- amorphous mixed oxide of indium, gallium and zinc in the atomic proportions 3:2:1, O atom (neighbours Ga at 1.86 Å (which has 5 O), Zn at 2.01 Å (5 O), In at 2.13 Å (6 O)), defect-free, quenched sample 2, 1 eV broadening, energy scale calibrated to ZnO's measured peak: r2SCAN with a full core hole (remark: such values missed their lab check; a learned potential made the glass) photon energy at which the O K-edge absorption cross section first reaches 0.25 Mb 531.74 eV, normalized first moment of the O K-edge XAS spectrum over 528–548 eV 538.51 eV, energy of the 1st of 4 peaks in the oxygen K-edge X-ray absorption spectrum 534.5 eV, O K-edge absorption peak energy (2nd of 4 peaks) 536.4 eV, O K-edge absorption peak energy (3rd of 4 peaks) 537.8 eV, O K-edge NEXAFS peak position (4th of 4) 545.2 eV
- wurtzite-phase Al0.67Sc0.33N (0001) layer between two grounded Ru (0001) contacts, 8 cation planes thick, ordered alloy with zigzag chains of the rarer cation, hcp Ru strained to fit the film, abrupt single-domain model, with 1/3 N removed for each outermost cation at its top interface, polarized away from the top interface: TASK on r2SCAN+rVV10 geometries (remark: not checked against measurements) shift in the top-electrode electron injection barrier, referenced to the stoichiometric interface -0.18 eV
- rhombohedral perovskite AlLaO3, titanium dopant on a lanthanum site: HSE06 (remark: this method missed its lab check) most positive stable charge state 1 e, lowest charge state that is stable -1 e
- excess Rh atom in non-crystalline La2Si2O7, charge +1, Fermi level at mid-gap, mean over cells' lowest sites: PBEsol on r2SCAN geometries (remark: not checked against measurements; a learned potential made the glass; the glass settled further in some cells) solution energy relative to bulk Rh 2.16 eV, solution energy with a gas-phase Rh atom as reference -4.52 eV
- N vacancy with added H near the interface of h-BN on monolayer WSe2, 1.9 Å into the h-BN from interface 1: TASK (remark: one site in one model; a metastable level in HSE06; includes a wider rearrangement of the stack; its depth differs with its charge; the same calculation in HSE06 missed its lab check) ε(+2/+1) − E_VBM (monolayer WSe2) 0.14 eV
- rearranged form of amorphous Al2O3 with F, then modified (O replaced by 2 F: 0.9 per nm²), recoil ejection of AlF from the surface, kick along the outward normal to the group AlF as a whole with ligands that it shared with its neighbours, which has 3 Al-O, 1 Al-F and 1 F-Al bonds to the surface and whose Al lies 3.95 Å below the highest atom, 1.11 nm² cell at 0 K, one trajectory after a recoil of 27.5 eV: r2SCAN molecular dynamics (remark: a learned potential made the glass) max. AlF restoring force 13.45 eV/Å, AlF displacement along the outward normal at peak force 1.32 Å, polar emission angle of AlF on clearing the surface 57 degrees, lateral center-of-mass kinetic energy of AlF upon detachment from the surface 4.85 eV, kinetic energy of AlF in its center-of-mass frame as it clears the surface 0.09 eV, Ek(slab) when the AlF gets clear of the surface 2.80 eV
- ZrHfO4 [#7], complex of an yttrium dopant on a hafnium site and a magnesium dopant on a hafnium site, polar orthorhombic phase, Hf and Zr in alternate (001) planes, charge -1, atom: Y with 7 O at 2.14 to 3.05 Å, part of the defect: r²SCAN Y Bader charge q (ground state) 2.22 e
- gas-phase dissociation Nb(iPr)F4⁺ → NbF4⁺ + iPr: ωB97M-V//ωB97X-D3(BJ) (remark: not checked against measurements) D(0 K) 1.32 eV
- the gas-phase addition OsO4 + GeH4 → OsO2(GeH3O)(OH): CCSD(T)//ωB97X-D3(BJ) (remark: not checked against measurements) enthalpy of reaction at 298 K -127.9 kJ/mol
- pristine InP(110), surface In atom (bonded to 3 P, and to O of the adsorbate; 0.2 Å below the adsorbate-free surface's top heavy atom) beside the adsorbed product of the step MeOH → OMe* + H* (MeOH dissociates at a bond to H), coverage 0.68 per nm²: r2SCAN+rVV10 (remark: the product may have lower forms) shortest In–P bond length 2.52 Å, longest In-P bond distance 2.64 Å, interatomic distance of the In-O bond (substrate to adsorbate) 2.02 Å
- Sc substituting for one Rh atom 0.7 Å beneath the stepped Rh(211) surface: r2SCAN+rVV10 on rescaled rev-vdW-DF2 geometries (remark: the same calculation in rev-vdW-DF2 missed its lab check on pure metals; the slab may have a lower magnetic state) energy to replace one rhodium atom with scandium using the elemental solids as reservoirs -2.98 eV, energy of segregation from the corresponding site 4.5 Å deep to this site (negative if favorable) -1.03 eV
- a-InGaO (In:Ga = 1:5), O atom (bonded to 1 In and 2 Ga; 2.43 Å from the defect) at an O vacancy (charge +2; the missing O was bonded to 3 Ga; nearest metals Ga at 1.7 Å, Ga at 2.1 Å, Ga at 2.2 Å, Ga at 2.5 Å and Ga at 3.3 Å): r²SCAN (remark: such values missed their lab check; a learned potential made the glass) nuclear quadrupole coupling constant C_Q of ¹⁷O 4.13 MHz, quadrupole asymmetry parameter η 0.46
- reaction MoF6* → MoF5* + F* on Si-terminated Mo3Si(110) precovered with 14.8 F per nm², 1.35 nm² cell: harmonic transition-state theory on r2SCAN+rVV10//rev-vdW-DF2 (remark: the same calculation in rev-vdW-DF2 missed its lab check on clean surfaces' barriers; the surface itself rearranges; the layer has a lower arrangement that the search missed; the saddle has no imaginary mode on a rigid slab; the layer rearranges into a higher form than its reference, and a lower one may exist; may include a further rebuilding of the surface) lg(k_fwd/s⁻¹) at 200 °C 9.5, lg(k_fwd/s⁻¹) at 300 °C 10.0, lg(k_fwd/s⁻¹) at 400 °C 10.4
- paratellurite (TeO2), rhodium dopant on a tellurium site: r2SCAN with HSE06 band edges (remark: less sure for a partly filled d or f shell; the host's gap may be too narrow) E(2-/-) - E_VBM 2.52 eV, E_CBM - E(2-/-) 1.64 eV, E(3-/2-) - E_VBM 2.87 eV, E_CBM - E(3-/2-) 1.29 eV
- gaseous C2H5F, name: fluoroethane: G0W0@ωB97X-D3(BJ)//ωB97X-D3(BJ) ionization energy of occupied level 7, counted from the highest, degenerate levels grouped 17.4 eV
- monoclinic ZrO2 [#14], complex of a tantalum dopant on a zirconium site and a chlorine dopant on an oxygen site, charge -2, on the O site with 3 Zr at 2.05 to 2.16 Å: r²SCAN avg. Bader charge (2 O sites, 2.1 Å from defect center) -1.27 e, Bader charge of one O atom 2.4 Å from the defect center -1.37 e, Bader charge of one O atom 2.6 Å from the defect center -1.31 e, Bader charge of one O atom 2.8 Å from the defect center -1.36 e, Bader charge of one Zr atom 2.9 Å from the defect center 2.59 e, Bader charge of one O atom 3.3 Å from the defect center -1.36 e